First-principles data

Si at the Σ17 (410)[001] symmetric tilt grain boundary in fcc Cu (substituting for Cu, 3.79 solute atoms per nm²) was studied in DFT-r2SCAN, where its nearest-neighbour Si–Cu spacing (minimum) equals 2.27 Å, its Bader partial charge on the Si solute equals 0.20 e and its extra boundary-normal displacement of the grains compared with the clean boundary (positive = expansion) equals 0.02 Å.